First-principles data

Compound & Symmetry & System & Theory & Computed VBM–CBM gap [eV] \\
\hline
CsRbGe2Br6 & P4/mmm & on the lattice of CsRbSn2Br6 & HSE06 & 1.64 \\
W3MoTe8 & Imm2 & - & rev-vdW-DF2 & 0.77 \\